Calculated properties

TaAgCu2S2Te2 [P2, no. 3]; PBE; crystallographic density Dx 5.816 g/cm3; mean nearest-neighbor separation 2.438 angstrom; a 5.823 angstrom; lattice parameter b 5.799 angstrom; unit cell dimension c 6.229 angstrom; lattice angle β of the conventional cell 93.64 deg
Ni2Fe5 (100) surface [C2/m, no. 12], t_film = 12.2 Å; PBEsol; work function φ 4.71 eV
PtPd, thin film exposing the (101) face, thickness ≈ 11 Å, indexed as {111} in the underlying cubic cell, Ni substituted for the outermost Pd; PBE; mean nearest-neighbor separation 2.679 angstrom; distance between the outermost atomic planes 9.008 angstrom; distance from a substituted site to the nearest host atom in the film 2.617 angstrom
GeSi5C6 [P3m1, no. 156], neutral Si vacancy defect (v_Si) (site 3 of 5), 48-atom simulation cell, with respect to the elemental phases; PBEsol; formation energy 7.29 eV
SnPb2SiCGe3 [Amm2]; PBE (remark: doubtful: it includes the strain energy of another functional's geometry); ΔHf 0.51 eV/atom
GeSb2STe3 [R3m, no. 160], 2D form, 1 monolayer; LDA; cleavage energy Ecl 0.32 J/m²
AsSbSTe2 [R3m, no. 160], 2D form, thickness of 2 layers; LDA (remark: doubtful); ionization potential 5.02 eV
tetragonal Al3Zr (100) surface, t_film = 4.0 Å; MS2; work function φ 3.97 eV; vs measured: Al3Zr (phase not stated): work function 3.31 eV (1400 K, approximate)